When the reaction CH3NC(CH3)N* + O* → CH3C(N)NCH2* + OH* on the Cu(111) surface is calculated with harmonic transition-state theory on rev-vdW-DF2 (remark: this method missed its lab check on barriers), the log10 of the forward rate constant in s⁻¹ at 200 °C, per site at unit coverages is 5.5, the log10 of the forward rate constant in s⁻¹ at 300 °C, per site at unit coverages is 6.6, the log10 of the forward rate constant in s⁻¹ at 400 °C, per site at unit coverages is 7.4 and the 300 °C reverse rate constant per site at unit coverages, log10(k/s⁻¹) is 8.0.
We ran harmonic transition-state theory on RPBE//rev-vdW-DF2 on the reaction Si(CH3)2(N(CH3)2)* → Si(CH3)(N(CH3)2)* + CH3* on Mo(110) and found that its base-10 logarithm of the forward reaction rate constant in s⁻¹ at 200 °C is 6.6, its base-10 logarithm of the forward reaction rate constant in s⁻¹ at 300 °C is 7.7, its base-10 logarithm of the forward reaction rate constant in s⁻¹ at 400 °C is 8.5 and its 300 °C reverse rate constant per site at unit coverages, log10(k/s⁻¹) is 3.0.
When the bond scission of adsorbed CH3CC that gives CH2CC* and H* on ruthenium (10-11) is calculated with harmonic transition-state theory on rev-vdW-DF2 (remark: this method missed its lab check on barriers), the base-10 logarithm of the forward reaction rate constant in s⁻¹ at 200 °C is 6.6, the base-10 logarithm of the forward reaction rate constant in s⁻¹ at 300 °C is 7.6, the base-10 logarithm of the forward reaction rate constant in s⁻¹ at 400 °C is 8.4 and the 300 °C reverse rate constant per site at unit coverages, log10(k/s⁻¹) is 6.8.
When the splitting of adsorbed SiI2CH3 into adsorbed SiICH3 and one iodine adatom on the silicon-terminated (10-11) plane of hexagonal MoSi2 is calculated with harmonic transition-state theory on r²SCAN+rVV10//rev-vdW-DF2 (remark: the same calculation in rev-vdW-DF2 missed its lab check on barriers; the surface itself rearranges), the base-10 logarithm of the forward reaction rate constant in s⁻¹ at 200 °C is 11.1, the base-10 logarithm of the forward reaction rate constant in s⁻¹ at 300 °C is 11.4, the base-10 logarithm of the forward reaction rate constant in s⁻¹ at 400 °C is 11.6 and the 300 °C reverse rate constant per site at unit coverages, log10(k/s⁻¹) is 3.5.
We ran harmonic transition-state theory on r²SCAN+rVV10//rev-vdW-DF2 on the reaction (Cp)* → CHCHCHCHCH* on Si-terminated C49-TiSi2(021) (axes a < c < b) (remark: the same calculation in rev-vdW-DF2 missed its lab check on barriers) and found that its base-10 logarithm of the forward reaction rate constant in s⁻¹ at 200 °C is 4.1, its base-10 logarithm of the forward reaction rate constant in s⁻¹ at 300 °C is 5.5, its base-10 logarithm of the forward reaction rate constant in s⁻¹ at 400 °C is 6.5 and its log10 kb(300 °C) in s⁻¹, backward reaction is 4.5.
When the bond scission of adsorbed CH2 that gives CH* and H* on rhodium (211) is calculated with harmonic transition-state theory on r²SCAN+rVV10//rev-vdW-DF2 (remark: the same calculation in rev-vdW-DF2 missed its lab check on barriers; the slab's lower magnetic state isn't used), the base-10 logarithm of the forward reaction rate constant in s⁻¹ at 200 °C is 11.8, the base-10 logarithm of the forward reaction rate constant in s⁻¹ at 300 °C is 12.0, the base-10 logarithm of the forward reaction rate constant in s⁻¹ at 400 °C is 12.1 and the 300 °C reverse rate constant per site at unit coverages, log10(k/s⁻¹) is 5.2.
When CH2CN(ads) → CHCN(ads) + H(ads) on TiN(100) with mixed N/Ti termination is calculated with harmonic transition-state theory on rev-vdW-DF2 (remark: this method missed its lab check on barriers), the base-10 logarithm of the forward reaction rate constant in s⁻¹ at 200 °C is -4.8, the base-10 logarithm of the forward reaction rate constant in s⁻¹ at 300 °C is -1.8, the base-10 logarithm of the forward reaction rate constant in s⁻¹ at 400 °C is 0.4 and the 300 °C reverse rate constant per site at unit coverages, log10(k/s⁻¹) is 8.1.
We ran harmonic transition-state theory on r²SCAN+rVV10//rev-vdW-DF2 on cyclo[CCH2CH2CCHCH2CH2CH](ads) + O(ads) → cyclo[CCCH2CH2CCHCH2CH2](ads) + OH(ads) on Ir(211) (remark: the same calculation in rev-vdW-DF2 missed its lab check on barriers; a much lower path may exist) and found that its log10 of the forward rate constant in s⁻¹ at 200 °C, per site at unit coverages is -3.9, its log10 of the forward rate constant in s⁻¹ at 300 °C, per site at unit coverages is -0.9, its log10 of the forward rate constant in s⁻¹ at 400 °C, per site at unit coverages is 1.2 and its 300 °C reverse rate constant per site at unit coverages, log10(k/s⁻¹) is -7.4.